| Crystal | Space group | Case | Theory | Calculated energy gap between occupied and unoccupied states [eV] |
|---|---|---|---|---|
| SnSb₂Te₄ | R3̄m | substitutional Se on the Sn site (Se(Sn)), 1 out of 4 | rVV10 | 0.000 |